rhombohedral GaSb (gallium antimonide) (R-3m) by DFT-PBEsol → near-Fermi-level density of states (DOS, window half-width ≈ 0.2 eV) 0.047 states/eV per atom
rhombohedral ordered NiGe0.25Si0.75 (R3) by SCAN → near-Fermi-level density of states (DOS, window half-width ≈ 0.2 eV) 0.316 states/eV per atom
rhombohedral ordered Zr0.4Ti0.6N (R-3m) by BLYP → near-Fermi-level density of states (DOS, window half-width ≈ 0.2 eV) 0.401 states/eV per atom
WVS4 (P-6m2) by DFT (LDA) → near-Fermi-level density of states (DOS, window half-width ≈ 0.2 eV) 0.511 states/eV per atom, DOS spin polarization near EF -7.81 %, largest on-site spin moment 0.155 Bohr magnetons
TiS2 (P-3m1), +3% biaxial strain in the (0001) plane, other dimensions held by GFN1-xTB (tight binding) (remark: doubtful: it relaxed to a cell whose proportions differ from the given one's by over 8%) → near-Fermi-level density of states (DOS, window half-width ≈ 0.2 eV) 0.446 states/eV per atom, ⟨vF⟩ 0.958 10⁵ m/s, E_strained − E_unstrained 13.00 meV per atom, average in-plane stress (tensile positive) 3.662 GPa
rhombohedral AlAuHgO4 (R3m) by WC → near-Fermi-level density of states (DOS, window half-width ≈ 0.2 eV) 0.312 states/eV per atom
rhombohedral Sb2Se2SnTe2 (R-3m), (0001) in-plane biaxial strain of -1.6% by DFT-r2SCAN → near-Fermi-level density of states (DOS, window half-width ≈ 0.2 eV) 0.269 states/eV per atom, E_strained − E_unstrained 2.921 meV per atom, average in-plane stress (tensile positive) -0.981 GPa
trigonal S3Se3Ti2Zr (P3m1), +1.5% [1-100] uniaxial strain by rev-vdW-DF2 (remark: doubtful) → near-Fermi-level density of states (DOS, window half-width ≈ 0.2 eV) 0.221 states/eV per atom